DFT results

compound, system, method, remark, result
OH-terminated amorphous SiO₂ (4.1 OH nm⁻²), "reaction OH* + BuPO3H2 → O2P(OH)Bu* + H2O (BuPO3H2 = butylphosphonic acid), in-plane cell area 1.45 nm², pressure of the gas 10 Pa", transition-state theory on r2SCAN+rVV10, this method missed its lab check on sticking probabilities; one patch of a glass that a learned potential made; the slab has a lower form, "Arrhenius activation energy of the surface reaction starting from the adsorbed state at 250 °C 0.97 eV; log10 A (s⁻¹), reaction from the adsorbed state, 250 °C 12.1; log10 k_fwd (k_fwd in s⁻¹, adsorbed reactant) at 250 °C 2.7; log10 of the rate constant of the reverse reaction in s⁻¹ at 250 °C 4.6; log10 of the reaction probability per surface collision at 250 °C -3.1"
clean Mo(110), "reaction [C2H5O]* + Mo(CO)6 → [C2H5O]Mo(CO)5* + CO at a full inhibitor layer of ethanol (bound by EtOH → C2H5O* + ½ H2; 5.9 per nm²), less one molecule per cell,, in-plane cell area 1.54 nm², pressure of the gas 10 Pa", transition-state theory on rev-vdW-DF2//r2SCAN+rVV10, "not checked against measurements; a structure isn't fully relaxed; an upper limit; from a constrained structure, not a true saddle; other bonds change too; the reference layer relaxed to a lower form; the true top may be higher; with estimated vibrations", "Arrhenius activation energy of the surface reaction starting from the adsorbed state at 250 °C 4.14 eV; log10 k_fwd (k_fwd in s⁻¹, adsorbed reactant) at 250 °C -26.8; log10 of the reaction probability per surface collision at 250 °C -17.8"
clean TiN(100), "reaction Ru(dmbd)(CO)3 → Ru(dmbd)(CO)2* + CO* (Ru(dmbd)(CO)3 = tricarbonyl(2,3-dimethylbutadiene)ruthenium) at a full inhibitor layer of ethanol (bound by EtOH → C2H5O* + ½ H2; 6.7 per nm²), less one molecule per cell,, in-plane cell area 1.78 nm², pressure of the gas 10 Pa", transition-state theory on r2SCAN+rVV10, not checked against measurements; its electronic state is in doubt; with estimated vibrations, "Arrhenius activation energy of the surface reaction starting from the adsorbed state at 250 °C 1.72 eV; log10 A (s⁻¹), reaction from the adsorbed state, 250 °C 11.8; log10 k_fwd (k_fwd in s⁻¹, adsorbed reactant) at 250 °C -4.8; log₁₀ of the forward reaction rate per surface site (s⁻¹) at 250 °C, back reaction ignored -14.1"
amorphous Si₃N₄ surface with 4.3 NH₂ nm⁻² and 4.3 NH nm⁻², "reaction [C2H2N3]* + Mo(CO)6 → [C2H2N3]Mo(CO)5* + CO at a full inhibitor layer of 1,2,4-triazole (bound by triazole + NH2* → C2H2N3* + NH3; 3.4 per nm²), in-plane cell area 1.16 nm², pressure of the gas 10 Pa", transition-state theory on ωB97M-V//r2SCAN+rVV10, not checked against measurements; its edge-sharing tetrahedra may be unusually reactive; one patch of a glass that a learned potential made; the slab has a lower form; with estimated vibrations, "Arrhenius activation energy of the surface reaction starting from the adsorbed state at 250 °C 1.26 eV; log10 k_fwd (k_fwd in s⁻¹, adsorbed reactant) at 250 °C 0.8; log10 of the rate constant of the reverse reaction in s⁻¹ at 250 °C 5.6; log10 of the reaction probability per surface collision at 250 °C -9.4"
OH-terminated amorphous Al₂O₃ (7.2 OH nm⁻²), "reaction Mo(CO)6 → Mo(CO)5* + CO at a full inhibitor layer of 1,2,4-triazole (bound by triazole + OH* → C2H2N3* + H2O; 2.7 per nm²), in-plane cell area 1.11 nm², pressure of the gas 10 Pa", transition-state theory on HSE06-D3(BJ)//r2SCAN+rVV10, not checked against measurements; one patch of a glass that a learned potential made; the slab has a lower form; with estimated vibrations, "Arrhenius activation energy of the surface reaction starting from the adsorbed state at 250 °C 1.58 eV; log10 k_fwd (k_fwd in s⁻¹, adsorbed reactant) at 250 °C -3.3; log10 of the rate constant of the reverse reaction in s⁻¹ at 250 °C 7.9; log10 of the reaction probability per surface collision at 250 °C -12.5"
clean Ru(0001), "reaction Ru(EtCp)2 → C14H17Ru* + H* (by C-H scission; Ru(EtCp)2 = bis(ethylcyclopentadienyl)ruthenium) at a full inhibitor layer of hexamethyldisilazane (bound by SiMe3(NHSiMe3) → Si2C6H18N* + ½ H2; 1.9 per nm²), in-plane cell area 1.57 nm², pressure of the gas 10 Pa", transition-state theory on r2SCAN+rVV10, not checked against measurements; with estimated vibrations, "Arrhenius activation energy of the surface reaction starting from the adsorbed state at 250 °C 0.56 eV; log10 A (s⁻¹), reaction from the adsorbed state, 250 °C 12.8; log10 k_fwd (k_fwd in s⁻¹, adsorbed reactant) at 250 °C 7.5; log10 of the rate constant of the reverse reaction in s⁻¹ at 250 °C 9.6; log10 of the reaction probability per surface collision at 250 °C -5.0"
clean Cu(111), "reaction Hf(NO3)4 → HfN4O12* (with its ring open) at a full inhibitor layer of aniline (bound by aniline → C6H6N* + ½ H2; 5.4 per nm²), less one molecule per cell,, in-plane cell area 1.48 nm², pressure of the gas 10 Pa", transition-state theory on r2SCAN+rVV10, "not checked against measurements; from a constrained structure, not a true saddle; the top may be a constrained point on the way into the layer; with estimated vibrations", "Arrhenius activation energy of the surface reaction starting from the adsorbed state at 250 °C 1.39 eV; log10 A (s⁻¹), reaction from the adsorbed state, 250 °C 13.4; log10 k_fwd (k_fwd in s⁻¹, adsorbed reactant) at 250 °C 0.0; log10 of the rate constant of the reverse reaction in s⁻¹ at 250 °C -1.0; log₁₀ of the forward reaction rate per surface site (s⁻¹) at 250 °C, back reaction ignored -10.3"
OH-terminated amorphous HfO₂ (6.7 OH nm⁻²), "reaction O-H* + Hf(OtBu)4 → O-Hf(OtBu)3* + tBuOH (Hf(OtBu)4 = tetrakis(tert-butoxo)hafnium) at a full inhibitor layer of acetic acid (bound by AcOH + OH* → C2H3O2* + H2O; 6.7 per nm²), less one molecule per cell,, in-plane cell area 1.19 nm², pressure of the gas 10 Pa", transition-state theory on HSE06-D3(BJ)//r2SCAN+rVV10, "not checked against measurements; a higher saddle may lie on the way; a surface atom is drawn up, over an unknown barrier; an unconfirmed saddle; crowded by its periodic images; one patch of a glass that a learned potential made; with estimated vibrations", "Arrhenius activation energy of the surface reaction starting from the adsorbed state at 250 °C 1.48 eV; log10 k_fwd (k_fwd in s⁻¹, adsorbed reactant) at 250 °C -1.1"
clean W(110), "reaction Ru(tmm)(CO)3 → Ru(tmm)(CO)2* + CO* (Ru(tmm)(CO)3 = tricarbonyl(trimethylenemethane)ruthenium) at a full inhibitor layer of butanal (bound by butanal → C4H7O* + ½ H2; 4.0 per nm²), less one molecule per cell,, in-plane cell area 1.48 nm², pressure of the gas 10 Pa", transition-state theory on optB88-vdW//r2SCAN+rVV10, "not checked against measurements; from a constrained structure, not a true saddle; the inhibitors move aside, over an unknown barrier; the rate leaves out the wait in a deeper state, so may be far too fast; the top may be a constrained point on the way into the layer; with estimated vibrations", "Arrhenius activation energy of the surface reaction starting from the adsorbed state at 250 °C 1.61 eV; log10 k_fwd (k_fwd in s⁻¹, adsorbed reactant) at 250 °C -2.0; log10 of the rate constant of the reverse reaction in s⁻¹ at 250 °C -13.2; log10 of the reaction probability per surface collision at 250 °C -11.2"
Si(100)-(2×1):H with one H per dimer atom, "reaction Si-H* + SiH3(NSi2H6) → Si-SiH3* + disilazane, in-plane cell area 1.18 nm², pressure of the gas 10 Pa", transition-state theory on HSE06-D3(BJ)//r2SCAN+rVV10, r2SCAN+rVV10 missed its lab check on sticking probabilities, "Arrhenius activation energy of the surface reaction starting from the adsorbed state at 250 °C 1.55 eV; log10 k_fwd (k_fwd in s⁻¹, adsorbed reactant) at 250 °C -3.0; log10 of the rate constant of the reverse reaction in s⁻¹ at 250 °C -1.0; log10 of the reaction probability per surface collision at 250 °C -14.9"